First-principles data

r2SCAN+U run on Tl2MnPdF6 [P4/mmm] finished: density ρ = 7.29 g cm⁻³, signed distance to the hull of all other phases (positive above) = 22 meV atom⁻¹